With DFT-r2SCAN, we obtain for Ta<sub>2</sub>NbPt (space group P4<sub>2</sub>/mmc) a lightness in the CIE L*a*b* color space of 84, an a* coordinate in CIELAB color space of 0.00, a CIELAB b* (+ yellow, − blue) of -3 and a CIE 1976 a,b chroma of 3.
Calculations on La<sub>8</sub>GeSe<sub>3</sub>S<sub>4</sub> (space group R-3m) with r²SCAN+rVV10 yield a lightness in the CIE L*a*b* color space of 56, an a* coordinate in CIELAB color space of 5, a CIELAB b* (+ yellow, − blue) of 4 and a CIE 1976 a,b chroma of 6.
With DFT-r2SCAN, we obtain for Cu5AuAl2 (space group Pbam) a lightness in the CIE L*a*b* color space of 77, an a* coordinate in CIELAB color space of 11, a CIELAB b* (+ yellow, − blue) of 0.00 and a CIE 1976 a,b chroma of 11.
Calculations on YV6Ge6 (space group Immm) with DFT-r2SCAN yield a lightness in the CIE L*a*b* color space of 73, an a* coordinate in CIELAB color space of 1, a CIELAB b* (+ yellow, − blue) of 2 and a CIE 1976 a,b chroma of 2.